Computed values

Formula  Symmetry  System  Functional  Remark  Result
TaIrO4  P2_1/c  under 5 GPa  GGA-PBEsol  doubtful: the gap is so narrow that the bands may be inverted  direction-averaged hole mass mh (harmonic mean) 0.980 m0
WMo3Se5Te3  P3m1  -  rVV10  doubtful: the gap is so narrow that the bands may be inverted  direction-averaged hole mass mh (harmonic mean) 1.062 m0
KBeN  Cmce  -  r²SCAN+D4  doubtful  direction-averaged hole mass mh (harmonic mean) 1.175 m0
AgHgAsS3  Cc  -  GGA-PBE  -  direction-averaged hole mass mh (harmonic mean) 1.159 m0
Al6PAs5  Pm  -4.5% biaxial strain in the (001) plane  GGA-PBEsol  -  direction-averaged hole mass mh (harmonic mean) 0.266 m0; E(ε) − E(0) 50.06 meV atom⁻¹; average in-plane normal stress (+ tensile, − compressive) -8.316 GPa
BaTeF6  Fdd2  uniaxial strain ε = +1% along [010]  GGA-PBEsol  doubtful  direction-averaged hole mass mh (harmonic mean) 4.661 m0
Mg2Sn2S3Se  Pm  -  GGA-PBEsol  -  direction-averaged hole mass mh (harmonic mean) 0.304 m0
HfTiO4  Pnc2  -1.2% biaxial strain in the (001) plane  GGA-PBEsol  -  direction-averaged hole mass mh (harmonic mean) 1.232 m0; E(ε) − E(0) 3.521 meV atom⁻¹; average in-plane normal stress (+ tensile, − compressive) -4.186 GPa